At the r2SCAN+rVV10 level, perovskite CaTiO3 with 1 Sr for Ca and 1 Zr for Ti in 8 formula units (one quasi-random cell, stress-free, space group P1) (remark: not checked against measurements) shows an effective number of nearest neighbors around Sr of 8.7, a max. Sr displacement from ideal site of 0.10 Å, a mean bond distance around Ti of 1.953 Å, a minimum first-shell bond length R_min of Ti of 1.872 Å, an effective number of nearest neighbors around Ti of 5.8 and a max. Ti displacement from ideal site of 0.11 Å.

According to r2SCAN+rVV10, Hf₀.₅Zr₀.₅O₂:Sr (Pca2₁, 3.12% cation-site substitution, 1.56% of O sites vacant for charge balance) (in-plane lattice fixed to the polar phase's (001) plane at -2% biaxial strain, most stable orientation of this phase, one Zr₁₆Hf₁₅SrO₆₃ special quasirandom structure) has an effective coordination number around Sr of 6.2, a mean bond length around Sr of 2.440 Å, an effective coordination number around Hf of 6.7, a mean bond length around Hf of 2.127 Å, an effective coordination number around Zr of 6.6 and a mean bond length around Zr of 2.141 Å.